DFT results

When a complex of Sc on the Hf site and F on the O site (Sc_{Hf}–F_{O}) in baddeleyite-type hafnium dioxide (S = 1/2 center of charge -1 and roughly C1 symmetry, on the O site coordinated by 3 Hf at 2.08 Å on average) is calculated with HSE06, the sum of F atomic spin populations is 0.01 electrons, the sum of Hf atomic spin populations is 0.64 electrons, the sum of O atomic spin populations is 0.35 electrons and the sum of Sc atomic spin populations is 0.00 electrons.